Simulation summary

Si(100)-(2×1), with one F on each dimer atom, N atom (in C6H18N3Sn; bonded to 2 C and Sn; one of 3 alike) of reacted Sn(NMe2)4 (split into C6H18FN3Sn (with F from the slab, with no bond to the surface) and C2H6N (on Si)), coverage 0.85 per nm²
functional: HSE06 ΔSCF on r2SCAN+rVV10 geometries
remark: its lab check passed, but had no case like this; other products may be lower
N 1s BE (vs. E_vac of the adsorbate-free surface, one-point calibration to experiment): 404.09 eV

amorphous In-Ga-Zn-O (In:Ga:Zn = 1:3:2), 24 Zn atoms, undefected host, quenched structure no. 6
functional: r²SCAN
remark: such values missed their lab check; a learned potential made the glass
mean absolute C_Q(⁶⁷Zn) (all sites): 22.2 MHz
mean abs(C_Q) of ⁶⁷Zn (15 sites, Zn–O CN = 4): 23.7 MHz
mean abs(C_Q) of ⁶⁷Zn (9 sites, Zn–O CN = 5): 19.7 MHz

LaF3 surface with (0001) orientation, reaction La(dmae)2* + F* + Hdmae(g) → La(dmae)3* + HF(g) (dmae = 2-dimethylaminoethoxide) at a top La atom (originally bonded to 9 F), in-plane supercell area: 1.33 nm2
functional: r2SCAN+rVV10
remark: not checked against measurements; a state may be metastable; crowded by its periodic images
reaction energy of the ligand's uptake: 0.29 eV

B1 MgO, point defect Au_Mg, total magnetization (μB): 1 for q = 0, 0 for q = -1
functional: HISS
remark: such values missed their lab check
Eem^vert (e⁻ capture, initial q = 0): 2.15 eV
vertical photoionisation energy for electron release from charge state -1: 5.16 eV
vertical transition energy for radiative hole capture, initial charge state -1: 2.66 eV
vertical optical transition energy for hole ionization at q = 0: 5.66 eV